Task: estimate the r2SCAN+SOC result for As at the Si position (9-fold site) in Pt2Si3Y3 (space group #63) (1 of 18 replaced).
Answer: N(E) within ~0.4 eV of EF 0.348 states/eV per atom

Task: estimate the DFT-PBEsol result for Cu2RuY4Zn(11-20) (space group #166) (12.2 Å thick film).
Answer: surface energy σ 1.21 J/m2

Task: estimate the optB88-vdW result for Al2In3N2P3(11-20) (space group #160) (5.7 Å thick film).
Answer: ionisation energy 5.32 eV

Q: What does DFT-r2SCAN give for P at the S position in a sheet of MoSSe (1 of 12 replaced) (remark: doubtful)?
A: The ionisation energy is 6.05 eV.

Q: What does DFT-r2SCAN give for a neutral In vacancy (site 1 of 4) in IrIn5 (space group Pmma) (24-atom cell, In-rich)?
A: The defect formation enthalpy ΔHf is 1.21 eV.

Q: What does DFT-r2SCAN give for a (100) film of BaRuIrAs2 (about 8 Å thick, with Cu for the outermost Ru)?
A: The E_vac − EF is 3.54 eV.

Task: estimate the DFT-HSE06 result for W substituting for Co (12-fold site) in Co2Al5 (space group P63/mmc) (1 in 8).
Answer: N(E) within ~0.4 eV of EF 0.257 states/eV per atom

Q: What does DFT-r2SCAN give for BaSe4TiZn(100) (space group #125) (4.1 Å thick film)?
A: The electron affinity (EA) is 3.54 eV.

Q: What does DFT-r2SCAN give for GeSe2Te3Y6(010) (space group #12) (6.2 Å thick film)?
A: The E_vac − EF is 2.69 eV.

Task: estimate the DFT-r2SCAN result for Pt at the Au position (3-fold site) in Al2Au4Sr3 (space group #12) (1 of 12 replaced).
Answer: ΔE_sub -0.66 eV

Q: What does BLYP give for Ru at the Zr position in AlB2-type B2Zr (space group #191) (1 of 8 replaced) (remark: doubtful: it includes the strain energy of another functional's geometry)?
A: The ΔE_sub is 3.72 eV.

Q: What does PET-OMat-S+D3(BJ) (machine-learned potential) give for MgBi2Te4 (space group R-3m)?
A: The ΔHf is -0.40 eV per atom.

Task: estimate the DFT-PBEsol result for Co2Ni5Pd2(100) (space group #12) (20.5 Å thick film).
Answer: average nearest-neighbor distance 2.434 Å, height difference between the highest and lowest nuclei in the film 19.69 Å and separation of the closest pair of atoms 2.335 Å

Q: What does DFT-PBEsol give for a neutral Si interstitial in TiSi3O8 (space group C2) (24-atom cell)?
A: The largest displacement of a host atom is 0.356 Å.

Task: estimate the r2SCAN+SOC result for MoTa3(010) (space group #11) (9.2 Å thick film) (remark: doubtful: it includes the strain energy of another functional's geometry).
Answer: surface energy σ 2.70 J/m2

Q: What does MACE-MPA-0 (machine-learned potential) give for Fe5Ni7 (space group #12) (remark: without LO-TO splitting)?
A: The maximum zone-center phonon frequency (no LO-TO splitting) is 251 cm-1.

Task: estimate the HSE06+D3(BJ) result for Sn substituting for Te (next to 1 Ti and 2 Zr) in ZrTiTe4 (space group P2/m) (1 in 16).
Answer: N(E) within ~0.4 eV of EF 0.392 states/eV per atom

Task: estimate the DFT-PBEsol result for the (100) surface of U2Fe2Sn (space group P4/mbm) (3.6 Å film) (remark: doubtful).
Answer: N(E) within ~0.2 eV of EF 2.224 states/eV per atom, spin polarization ratio near the Fermi energy 62.53 % and largest on-site spin moment 1.492 μB

Q: What does PBEsol+DMFT give for a two-dimensional (2D) nanosheet of GeNi5S2 (space group #139) (number of layers: 2)?
A: The largest screened d-shell local moment in the paramagnetic phase is 0.110 μB, the largest unscreened (instantaneous) d-shell local moment is 1.037 μB and the quasiparticle mass enhancement 1/Z is 1.379.

Task: estimate the DFT-PBEsol result for a neutral As vacancy (site 1 of 7) in Al4As7Ga4Sb (space group #8) (32-site supercell, all Δμ = 0 relative to the elemental phases) (remark: doubtful).
Answer: defect formation enthalpy ΔHf 2.88 eV

Q: What does PET-OMAD-S (machine-learned potential) give for CaGaRhSr (space group #160)?
A: The second-order elastic constant C44 is 14.30 GPa, the Poisson's ratio from the Hill-averaged bulk and shear moduli is 0.312, the speed of sound (longitudinal, polycrystalline) is 3.695 km s⁻¹, the aggregate shear-wave velocity VS is 1.930 km s⁻¹ and the Debye temperature from elastic constants is 207.0 K.

Task: estimate the DFT-HSE06 result for Se at the As position (site 7 of 8) in AlAs8Ga7 (space group #156) (doped with 12.5% selenium).
Answer: calculated largest energy gap near the Fermi level 0.297 eV and calculated energy separation between the highest filled and lowest empty states 0.000 eV

Q: What does PET-MAD-S 1.6 (machine-learned potential) give for Sn at the Al position in AlCu2Hf (space group #194) (1 of 8 replaced)?
A: The ΔE_sub is 0.52 eV.

Q: What does SevenNet-0 (machine-learned potential) give for AlIn3O6 (space group #44)?
A: The atomic volume is 13.3 Å³ per atom.

Task: estimate the rMS-RPBEl result for a neutral Mg vacancy (4-fold site) in AsCaMg2Sb (space group #156) (45-site supercell, all Δμ = 0 relative to the elemental phases) (remark: doubtful).
Answer: defect formation enthalpy ΔHf 2.49 eV

Task: estimate the DFT (LDA) result for a neutral Zr vacancy in CuPd9Zr2 (space group #123) (24-site supercell, all Δμ = 0 relative to the elemental phases) (remark: doubtful: it includes the strain energy of another functional's geometry).
Answer: defect formation enthalpy ΔHf 6.12 eV

Task: estimate the DFT-r2SCAN result for Cd at the Ag position in Ag2Sr2Y (space group #127) (1 of 12 replaced).
Answer: a-axis lattice constant 8.167 Å, cell parameter along the c axis 4.760 Å, average bond length at the dopant site (9 nearest neighbors) 3.340 Å and relative change in volume per atom 0.934 %

Task: estimate the SOGGA11-X result for Mo at the P position in CuN2P (space group #122) (doped with 10% molybdenum) (remark: doubtful: differences from other cells or methods may come from unequal k-meshes, smearings or other settings).
Answer: largest on-site spin moment 0.852 μB

Q: What does DFT-r2SCAN give for Ag2Cu2LaSi2 (space group #10)?
A: The N(E) within ~0.4 eV of EF is 0.327 states/eV per atom and the energy relative to the composition-weighted average of LaAg4Si2 and LaCu4Si2 in their Cmmm forms is 44.30 meV atom⁻¹.

Q: What does r2SCANh give for As2Ba4NPZn2 (space group #6)?
A: The calculated bandgap energy is 1.22 eV.

Q: What does DFT-r2SCAN give for a (110) film of MnFe2Ge (about 8 Å thick)?
A: The E_vac − EF is 4.68 eV.

Task: estimate the DFT-HSE06 result for Cu at the Ag position in AgLa3Mg2 (space group #123) (1 of 4 replaced).
Answer: N(E) within ~0.4 eV of EF 0.841 states/eV per atom